Simulation summary

## Sr2CaMoO6 (C2/m)
r2SCAN results
B_0: 125 GPa